Calculated properties

At the transition-state theory on rev-vdW-DF2//r2SCAN+rVV10 level, (dimethylamino)dimethyl(octyl)silane adsorbed on a-SiO2 slab with 4.1 surface OH per nm² (slab cell with a surface area of 2.90 nm²) (remark: not checked against measurements; crowded by its periodic images; one patch of a glass that a learned potential made; the slab has a lower form) shows a Arrhenius activation energy of molecular desorption (250 °C) of 1.22 eV, a log10 of the rate constant of molecular desorption in s⁻¹ (150 °C) of 5.5, a log10 of the rate constant of molecular desorption in s⁻¹ (250 °C) of 8.3, a log10 of the rate constant of molecular desorption in s⁻¹ (350 °C) of 10.1 and a log10 of the rate constant of molecular desorption in s⁻¹ (450 °C) of 11.5.